First-principles data

## graphene with an adsorbed Nb_2 cluster, most stable of the structures adsorbed flat
r2SCAN+rVV10 results
shortest Nb-Nb bond length in the cluster: 2.14 Å
nearest-neighbour distance to surface C: 2.35 Å
net Bader charge of the cluster: 0.96 e
cluster-projected net spin moment, Hirshfeld scheme: 0.9 μ_B
cluster–support adhesion energy, E_adh (gas-phase cluster fixed in the adsorbed geometry as reference, positive for binding): 1.53 eV

## Nb5/Mo(110), most stable of the structures adsorbed flat
r2SCAN+rVV10 results
shortest Nb-Nb bond length in the cluster: 2.73 Å
nearest-neighbour distance to surface Mo: 2.52 Å
net Bader charge of the cluster: 0.95 e
cluster-projected net spin moment, Hirshfeld scheme: 0.0 μ_B
cluster–support adhesion energy, E_adh (gas-phase cluster fixed in the adsorbed geometry as reference, positive for binding): 21.25 eV

## 3-atom Nb nanocluster on the hydroxylated α-Al₂O₃(0001) surface carrying 15.3 bridging OH per nm², most stable three-dimensional or standing geometry
r2SCAN+rVV10 results
remark: may include a change of the surface itself
shortest Nb-Nb bond length in the cluster: 2.25 Å
nearest-neighbour distance to surface O: 2.20 Å
net Bader charge of the cluster: 0.29 e
cluster-projected net spin moment, Hirshfeld scheme: 1.0 μ_B
cluster–support adhesion energy, E_adh (gas-phase cluster fixed in the adsorbed geometry as reference, positive for binding): 2.43 eV